Simulation summary

compound & system & theory & isotropic part of the nitrogen-14 hyperfine tensor [MHz] & dipolar hyperfine coupling T of ¹⁴N (A∥ = A_iso + 2T) [MHz] & C_Q(¹⁴N) [MHz] & atomic spin population (Voronoi partitioning) [electrons] \\
\hline
AlN (aluminum nitride) & Si–Li complex (Si_Al–Li_Al), charge 0, spin 1/2, about C1 symmetry, nucleus: N with 3 Al at 1.88 to 1.89 Å and 1 Li at 2.36 Å, with the most spin & PBEsol on HSE06 geometries & 14.0 & 25.3 & 3.78 & 0.545 \\